Computed values

Q: What does r2SCAN+rVV10 give for Bi2Se3TeY6 (C2/m)?
A: The ρ × λ (worst axis) is 35.4 ×10⁻¹⁶ Ω m².

Task: estimate the r2SCAN result for Au3Li3Zn2 (Immm).
Answer: ρ × λ (worst axis) 14.7 ×10⁻¹⁶ Ω m²